Computed values

[r²SCAN] an O vacancy with added N near the interface of amorphous HfO2 on amorphous In2O3, 6.5 Å into the amorphous In2O3 from interface 1 (remark: one site in one model; shallow levels aren't counted; the defect moves or rebonds away from this site; includes a wider rearrangement of the stack; a more oxidized form may be more stable; its depth differs with its charge): stable charge state across the a-In₂O₃ band gap = 5 e